According to harmonic transition-state theory on r2SCAN+rVV10//rev-vdW-DF2, the surface reaction SiF3N(CH3)2_ads → SiF2N(CH3)2_ads + F_ads on CoSi(100), Co/Si termination (remark: the same calculation in rev-vdW-DF2 missed its lab check on barriers; the slab's lower magnetic state isn't used) has a log10 of the forward rate constant in s⁻¹ at 200 °C of 3.9, a log10 of the forward rate constant in s⁻¹ at 300 °C of 5.3, a log10 of the forward rate constant in s⁻¹ at 400 °C of 6.2, a log10 of the reverse reaction rate per site in s⁻¹ at unit coverages and 300 °C of -1.3 and a log10 of the fraction of gas-phase collisions with the surface that lead to reaction at 300 °C of -4.0.